Relaxed structures from a DFT study of AlH(N(CH3)3) adsorbed on Al-terminated Ni2Al3(10-11)

They can include metastable forms and reference structures, such as a clean host or a free molecule. Learned potentials proposed many of the starting structures, and made any amorphous part.

A slab (Al61C3H10NNi30), relaxed in rev-vdW-DF2 with the first 50 atoms held:
105
Lattice="11.7163 0 0 -5.5533 10.3166 0 0 0 27.5" pbc="T T F"
Al 5.361 1.13 6
Al 1.908 3.193 6
Al -1.546 5.256 6
Al 6.716 7.32 6
Al 3.262 9.383 6
Al 2.685 0.572 6.107
Al 8.154 1.882 6.054
Al -0.769 2.635 6.107
Al 4.7 3.946 6.054
Al 7.493 4.698 6.107
Al 1.246 6.009 6.054
Al 4.039 6.762 6.107
Al -2.208 8.072 6.054
Al 0.585 8.825 6.107
Al 6.055 10.136 6.054
Ni 9.837 0.777 7.418
Ni 6.383 2.841 7.418
Ni 2.929 4.904 7.418
Ni -0.524 6.967 7.418
Ni -3.978 9.031 7.418
Ni 7.162 0.221 7.528
Ni 3.708 2.284 7.528
Ni 0.254 4.348 7.528
Ni -3.2 6.411 7.528
Ni 5.063 8.474 7.528
Al 2.598 0.427 8.839
Al -0.856 2.49 8.839
Al 7.407 4.553 8.839
Al 3.953 6.617 8.839
Al 0.499 8.68 8.839
Al 5.391 1.179 8.892
Al 8.184 1.932 8.946
Al 1.937 3.243 8.892
Al 4.73 3.995 8.946
Al -1.517 5.306 8.892
Al 1.276 6.059 8.946
Al 6.746 7.369 8.892
Al -2.178 8.122 8.946
Al 3.292 9.433 8.892
Al 6.085 10.185 8.946
Ni 7.074 0.074 10.257
Ni 3.62 2.138 10.257
Ni 0.166 4.201 10.257
Ni -3.287 6.264 10.257
Ni 4.975 8.328 10.257
Ni 0.945 1.582 10.366
Ni 9.207 3.645 10.366
Ni 5.753 5.708 10.366
Ni 2.299 7.771 10.366
Ni -1.155 9.835 10.366
Al 8.098 1.807 11.64
Al 1.205 5.925 11.637
Al -2.261 7.987 11.64
Al 6.005 10.046 11.637
Al -0.844 2.509 11.708
Al 4.644 3.85 11.664
Al 7.427 4.574 11.713
Al 3.962 6.645 11.71
Al 0.508 8.7 11.707
Al 2.634 0.488 11.765
Al 5.428 1.212 11.784
Al 1.95 3.292 11.777
Al -1.488 5.345 11.77
Al 6.765 7.401 11.759
Al 3.311 9.477 11.769
Ni 0.835 1.382 13.159
Ni 6.431 2.943 13.24
Ni 9.128 3.463 13.182
Ni 2.998 5 13.23
Ni 5.648 5.534 13.18
Ni 2.177 7.614 13.176
Ni -3.95 9.078 13.232
Ni -1.279 9.652 13.172
Ni 9.869 0.864 13.265
Ni -0.463 7.034 13.265
Al 7.964 1.632 14.408
Al 1.118 5.717 14.405
Al -2.356 7.801 14.422
Al 5.884 9.872 14.419
Al 5.302 1.133 14.506
Al -0.7 2.681 14.469
Al 1.954 3.129 14.477
Al 7.536 4.733 14.479
Al -1.542 5.224 14.472
Al 4.048 6.82 14.476
Al 6.698 7.288 14.469
Al 0.596 8.903 14.462
Al 3.229 9.372 14.47
Al 2.596 0.434 14.635
Al 4.631 3.835 14.568
Al 3.623 2.145 16.251
H 4.589 3.693 16.334
H 1.688 3.817 17.892
H 1.334 1.441 18.093
H 3.316 4.508 18.139
N 3.212 2.397 18.269
H 2.687 0.357 18.503
C 2.612 3.739 18.482
C 2.252 1.348 18.689
H 5.176 3.049 18.705
H 4.914 1.288 18.865
C 4.472 2.277 19.043
H 2.389 3.884 19.553
H 2.018 1.462 19.762
H 4.27 2.405 20.121

A slab (Al61C3H10NNi30), relaxed in rev-vdW-DF2 with the first 50 atoms held:
105
Lattice="11.7163 0 0 -5.5533 10.3166 0 0 0 27.5" pbc="T T F"
Al 5.361 1.13 6
Al 1.908 3.193 6
Al -1.546 5.256 6
Al 6.716 7.32 6
Al 3.262 9.383 6
Al 2.685 0.572 6.108
Al 8.154 1.882 6.054
Al -0.769 2.635 6.108
Al 4.7 3.946 6.054
Al 7.493 4.698 6.108
Al 1.246 6.009 6.054
Al 4.039 6.762 6.108
Al -2.208 8.072 6.054
Al 0.585 8.825 6.108
Al 6.055 10.136 6.054
Ni 9.837 0.777 7.418
Ni 6.383 2.841 7.418
Ni 2.929 4.904 7.418
Ni -0.524 6.967 7.418
Ni -3.978 9.031 7.418
Ni 7.162 0.221 7.528
Ni 3.708 2.284 7.528
Ni 0.254 4.348 7.528
Ni -3.2 6.411 7.528
Ni 5.063 8.474 7.528
Al 2.598 0.427 8.839
Al -0.856 2.49 8.839
Al 7.407 4.553 8.839
Al 3.953 6.617 8.839
Al 0.499 8.68 8.839
Al 5.391 1.179 8.892
Al 8.184 1.932 8.946
Al 1.937 3.243 8.892
Al 4.73 3.995 8.946
Al -1.517 5.306 8.892
Al 1.276 6.059 8.946
Al 6.746 7.369 8.892
Al -2.178 8.122 8.946
Al 3.292 9.433 8.892
Al 6.085 10.185 8.946
Ni 7.074 0.074 10.257
Ni 3.62 2.138 10.257
Ni 0.166 4.201 10.257
Ni -3.287 6.264 10.257
Ni 4.975 8.328 10.257
Ni 0.945 1.582 10.366
Ni 9.207 3.645 10.366
Ni 5.753 5.708 10.366
Ni 2.299 7.771 10.366
Ni -1.155 9.835 10.366
Al 8.1 1.803 11.647
Al 4.638 3.881 11.639
Al 1.189 5.912 11.648
Al -2.235 7.986 11.638
Al 6.011 10.051 11.646
Al 2.619 0.449 11.709
Al -0.835 2.525 11.719
Al 7.417 4.582 11.71
Al 5.403 1.242 11.76
Al 1.968 3.275 11.759
Al -1.503 5.348 11.759
Al 3.986 6.667 11.758
Al 6.795 7.409 11.76
Al 0.528 8.735 11.759
Al 3.318 9.476 11.752
Ni 2.178 7.568 13.138
Ni 0.835 1.394 13.2
Ni 6.427 2.949 13.244
Ni 9.094 3.46 13.2
Ni 2.956 4.98 13.232
Ni 5.646 5.531 13.212
Ni -0.47 7.026 13.232
Ni -3.903 9.12 13.244
Ni -1.26 9.656 13.212
Ni 9.896 0.875 13.253
Al 7.981 1.614 14.418
Al 4.517 3.67 14.408
Al -2.363 7.781 14.408
Al 3.25 9.368 14.436
Al 5.899 9.853 14.416
Al 2.739 0.654 14.465
Al 5.387 1.106 14.456
Al -0.738 2.687 14.491
Al 1.879 3.189 14.453
Al 7.541 4.785 14.465
Al -1.536 5.229 14.454
Al 1.108 5.776 14.535
Al 6.684 7.331 14.455
Al 4.051 6.743 14.595
Al 0.556 8.822 14.6
H 1.364 6.169 16.24
Al 2.236 7.677 16.234
N 2.241 7.743 18.327
H 3.823 9.147 18.326
H 2.187 9.857 18.312
H 4.096 6.736 18.443
H 0.238 8.413 18.39
H 2.661 5.679 18.514
H 0.442 6.644 18.501
C 2.806 9.052 18.73
C 3.08 6.638 18.846
C 0.851 7.611 18.822
H 2.833 9.132 19.831
H 3.11 6.666 19.95
H 0.83 7.676 19.924

A slab (Al61C3H10NNi30), relaxed in rev-vdW-DF2 with the first 50 atoms held:
105
Lattice="11.7163 0 0 -5.5533 10.3166 0 0 0 27.5" pbc="T T F"
Al 5.361 1.13 6
Al 1.908 3.193 6
Al -1.546 5.256 6
Al 6.716 7.32 6
Al 3.262 9.383 6
Al 2.685 0.572 6.107
Al 8.154 1.882 6.054
Al -0.769 2.635 6.107
Al 4.7 3.946 6.054
Al 7.493 4.698 6.107
Al 1.246 6.009 6.054
Al 4.039 6.762 6.107
Al -2.208 8.072 6.054
Al 0.585 8.825 6.107
Al 6.055 10.136 6.054
Ni 9.837 0.777 7.418
Ni 6.383 2.841 7.418
Ni 2.929 4.904 7.418
Ni -0.524 6.967 7.418
Ni -3.978 9.031 7.418
Ni 7.162 0.221 7.528
Ni 3.708 2.284 7.528
Ni 0.254 4.348 7.528
Ni -3.2 6.411 7.528
Ni 5.063 8.474 7.528
Al 2.598 0.427 8.839
Al -0.856 2.49 8.839
Al 7.407 4.553 8.839
Al 3.953 6.617 8.839
Al 0.499 8.68 8.839
Al 5.391 1.179 8.892
Al 8.184 1.932 8.946
Al 1.937 3.243 8.892
Al 4.73 3.995 8.946
Al -1.517 5.306 8.892
Al 1.276 6.059 8.946
Al 6.746 7.369 8.892
Al -2.178 8.122 8.946
Al 3.292 9.433 8.892
Al 6.085 10.185 8.946
Ni 7.074 0.074 10.257
Ni 3.62 2.138 10.257
Ni 0.166 4.201 10.257
Ni -3.287 6.264 10.257
Ni 4.975 8.328 10.257
Ni 0.945 1.582 10.366
Ni 9.207 3.645 10.366
Ni 5.753 5.708 10.366
Ni 2.299 7.771 10.366
Ni -1.155 9.835 10.366
Al 1.212 5.919 11.633
Al 6 10.061 11.638
Al 2.607 0.449 11.715
Al 8.072 1.792 11.687
Al -0.838 2.513 11.718
Al 4.653 3.85 11.656
Al 7.433 4.603 11.74
Al -1.472 5.349 11.746
Al 3.968 6.631 11.709
Al -2.259 7.988 11.653
Al 0.522 8.708 11.722
Al 5.409 1.224 11.777
Al 1.957 3.278 11.777
Al 6.762 7.423 11.764
Al 3.318 9.466 11.776
Ni 9.115 3.487 13.13
Ni 0.822 1.383 13.202
Ni 6.42 2.939 13.184
Ni 5.653 5.53 13.18
Ni 2.193 7.572 13.174
Ni -1.251 9.654 13.201
Ni 9.868 0.867 13.28
Ni 2.992 4.979 13.274
Ni -0.47 7.048 13.252
Ni -3.926 9.123 13.277
Al -1.596 5.256 14.431
Al 1.077 5.715 14.404
Al 4.1 6.862 14.448
Al -2.341 7.836 14.448
Al 5.843 9.807 14.4
Al 2.76 0.671 14.465
Al 5.441 1.089 14.495
Al -0.741 2.712 14.476
Al 1.909 3.158 14.476
Al 4.568 3.734 14.53
Al 6.757 7.256 14.455
Al 0.611 8.828 14.51
Al 3.157 9.416 14.474
Al 8.111 1.794 14.605
Al 7.508 4.656 14.618
Al 6.464 2.878 16.274
H 4.967 3.805 16.256
H 4.766 0.945 17.952
H 4.041 2.56 18.148
H 7.153 0.642 18.199
N 6.151 2.5 18.321
C 4.819 1.882 18.523
H 8.196 2.032 18.598
H 5.454 4.462 18.682
C 7.214 1.575 18.777
H 7.216 4.243 18.869
C 6.234 3.784 19.052
H 4.653 1.679 19.596
H 7.092 1.359 19.852
H 6.098 3.62 20.135

A slab (Al61C3H10NNi30), relaxed in rev-vdW-DF2 with the first 50 atoms held:
105
Lattice="11.7163 0 0 -5.5533 10.3166 0 0 0 27.5" pbc="T T F"
Al 5.361 1.13 6
Al 1.908 3.193 6
Al -1.546 5.256 6
Al 6.716 7.32 6
Al 3.262 9.383 6
Al 2.685 0.572 6.107
Al 8.154 1.882 6.054
Al -0.769 2.635 6.107
Al 4.7 3.946 6.054
Al 7.493 4.698 6.107
Al 1.246 6.009 6.054
Al 4.039 6.762 6.107
Al -2.208 8.072 6.054
Al 0.585 8.825 6.107
Al 6.055 10.136 6.054
Ni 9.837 0.777 7.418
Ni 6.383 2.841 7.418
Ni 2.929 4.904 7.418
Ni -0.524 6.967 7.418
Ni -3.978 9.031 7.418
Ni 7.162 0.221 7.528
Ni 3.708 2.284 7.528
Ni 0.254 4.348 7.528
Ni -3.2 6.411 7.528
Ni 5.063 8.474 7.528
Al 2.598 0.427 8.839
Al -0.856 2.49 8.839
Al 7.407 4.553 8.839
Al 3.953 6.617 8.839
Al 0.499 8.68 8.839
Al 5.391 1.179 8.892
Al 8.184 1.932 8.946
Al 1.937 3.243 8.892
Al 4.73 3.995 8.946
Al -1.517 5.306 8.892
Al 1.276 6.059 8.946
Al 6.746 7.369 8.892
Al -2.178 8.122 8.946
Al 3.292 9.433 8.892
Al 6.085 10.185 8.946
Ni 7.074 0.074 10.257
Ni 3.62 2.138 10.257
Ni 0.166 4.201 10.257
Ni -3.287 6.264 10.257
Ni 4.975 8.328 10.257
Ni 0.945 1.582 10.366
Ni 9.207 3.645 10.366
Ni 5.753 5.708 10.366
Ni 2.299 7.771 10.366
Ni -1.155 9.835 10.366
Al 8.093 1.818 11.629
Al 1.219 5.924 11.629
Al 2.617 0.458 11.726
Al -0.856 2.509 11.7
Al 4.641 3.847 11.678
Al 6.779 7.425 11.739
Al -2.249 7.982 11.651
Al 0.516 8.688 11.7
Al 5.996 10.056 11.651
Al 5.424 1.21 11.752
Al 1.949 3.287 11.753
Al 7.451 4.603 11.765
Al -1.468 5.339 11.772
Al 3.976 6.679 11.765
Al 3.298 9.491 11.772
Ni 5.667 5.564 13.122
Ni 9.885 0.883 13.249
Ni 0.839 1.409 13.186
Ni 6.4 2.909 13.206
Ni 9.08 3.442 13.243
Ni 2.983 4.951 13.208
Ni -0.453 7.059 13.249
Ni 2.182 7.563 13.244
Ni -1.256 9.66 13.185
Ni -3.935 9.102 13.252
Al 5.231 1.203 14.439
Al 7.917 1.512 14.367
Al -0.673 2.784 14.429
Al 2.035 3.113 14.44
Al 1.033 5.624 14.367
Al -2.328 7.85 14.438
Al 0.671 8.979 14.429
Al 5.917 9.921 14.437
Al 2.664 0.536 14.527
Al -1.676 5.302 14.472
Al 6.716 7.315 14.467
Al 3.363 9.291 14.472
Al 4.65 3.859 14.625
Al 7.432 4.572 14.638
Al 3.959 6.649 14.641
H 6.604 7.122 16.225
Al 5.704 5.624 16.335
N 5.834 5.765 18.426
H 7.791 6.563 18.354
H 5.758 7.877 18.403
H 7.708 4.786 18.461
H 4.174 7.071 18.529
H 5.554 3.68 18.647
H 4.057 4.648 18.683
C 7.261 5.722 18.821
C 5.219 7.039 18.864
C 5.105 4.616 19.009
H 7.356 5.785 19.919
H 5.263 7.128 19.964
H 5.155 4.651 20.111

A slab (Al61C3H10NNi30), relaxed in rev-vdW-DF2 with the first 50 atoms held:
105
Lattice="11.7163 0 0 -5.5533 10.3166 0 0 0 27.5" pbc="T T F"
Al 5.361 1.13 6
Al 1.908 3.193 6
Al -1.546 5.256 6
Al 6.716 7.32 6
Al 3.262 9.383 6
Al 2.685 0.572 6.107
Al 8.154 1.882 6.054
Al -0.769 2.635 6.107
Al 4.7 3.946 6.054
Al 7.493 4.698 6.107
Al 1.246 6.009 6.054
Al 4.039 6.762 6.107
Al -2.208 8.072 6.054
Al 0.585 8.825 6.107
Al 6.055 10.136 6.054
Ni 9.837 0.777 7.418
Ni 6.383 2.841 7.418
Ni 2.929 4.904 7.418
Ni -0.524 6.967 7.418
Ni -3.978 9.031 7.418
Ni 7.162 0.221 7.528
Ni 3.708 2.284 7.528
Ni 0.254 4.348 7.528
Ni -3.2 6.411 7.528
Ni 5.063 8.474 7.528
Al 2.598 0.427 8.839
Al -0.856 2.49 8.839
Al 7.407 4.553 8.839
Al 3.953 6.617 8.839
Al 0.499 8.68 8.839
Al 5.391 1.179 8.892
Al 8.184 1.932 8.946
Al 1.937 3.243 8.892
Al 4.73 3.995 8.946
Al -1.517 5.306 8.892
Al 1.276 6.059 8.946
Al 6.746 7.369 8.892
Al -2.178 8.122 8.946
Al 3.292 9.433 8.892
Al 6.085 10.185 8.946
Ni 7.074 0.074 10.257
Ni 3.62 2.138 10.257
Ni 0.166 4.201 10.257
Ni -3.287 6.264 10.257
Ni 4.975 8.328 10.257
Ni 0.945 1.582 10.366
Ni 9.207 3.645 10.366
Ni 5.753 5.708 10.366
Ni 2.299 7.771 10.366
Ni -1.155 9.835 10.366
Al 8.099 1.797 11.638
Al 4.651 3.858 11.639
Al 1.191 5.933 11.638
Al 6.015 10.05 11.639
Al 2.607 0.454 11.711
Al -0.845 2.51 11.707
Al 3.965 6.634 11.707
Al -2.265 7.977 11.664
Al 0.519 8.701 11.71
Al 5.41 1.212 11.759
Al 1.957 3.287 11.769
Al 7.443 4.614 11.765
Al -1.48 5.339 11.781
Al 6.757 7.417 11.784
Al 3.322 9.471 11.768
Ni 0.822 1.426 13.18
Ni 6.411 2.888 13.231
Ni 9.084 3.456 13.162
Ni 5.649 5.511 13.169
Ni -0.473 7.072 13.232
Ni 2.219 7.59 13.177
Ni -3.911 9.123 13.236
Ni -1.259 9.66 13.178
Ni 9.898 0.846 13.265
Ni 2.96 4.99 13.265
Al 8.004 1.609 14.42
Al 4.531 3.685 14.421
Al 1.052 5.759 14.407
Al 5.926 9.849 14.408
Al 2.695 0.626 14.477
Al 5.343 1.099 14.469
Al -0.761 2.717 14.466
Al 1.876 3.182 14.471
Al -1.619 5.265 14.489
Al 4.104 6.808 14.463
Al 6.748 7.267 14.503
Al 0.631 8.86 14.476
Al 3.267 9.35 14.47
Al 7.41 4.554 14.635
Al -2.272 7.962 14.566
Al -3.284 6.274 16.245
H -2.36 7.854 16.329
H -1.125 5.351 18.159
H 8.556 4.046 18.28
N -3.076 6.16 18.3
H -1.195 7.132 18.269
H 6.982 4.856 18.488
H -3.335 8.244 18.549
C -1.631 6.196 18.644
H 6.879 7.282 18.647
C 8.043 4.886 18.769
C -3.775 7.311 18.925
H -1.503 6.135 19.738
H 8.146 4.804 19.864
H -3.674 7.266 20.023
